Computed values

crystal	case	method	remark	lattice constant a [Å]
zinc blende GaN with Be on 16.7% of the cation sites and Ti on 16.7% of the cation sites	stress-free, one quasi-random Ga32Be8Ti8N48 cell	LDA	not checked against measurements	4.388